With PBE+U, we obtain for Li2Mn2Nb2O9 in C2/c a max. atomic spin moment ms of 3.870 μB.

With DFT-r2SCAN, we obtain for CrFeO₆Te in P4₂nm, tetragonal a max. atomic spin moment ms of 4.130 μB.

Calculations on La2FeAlO6 in I4/m (+3% biaxial strain in the (110) plane, other dimensions held) with DFT-PBE (remark: doubtful: the cells may be in different spin or electronic states, so their differences needn't come from the stated change) yield a max. atomic spin moment ms of 3.973 μB, a strain-induced change in total energy of -41.54 meV per atom and a mean in-plane stress (negative in compression) of 6.603 GPa.

With DFT-PBEsol, we obtain for CeZn₅ in P6/mmm, hexagonal a max. atomic spin moment ms of 0.462 μB.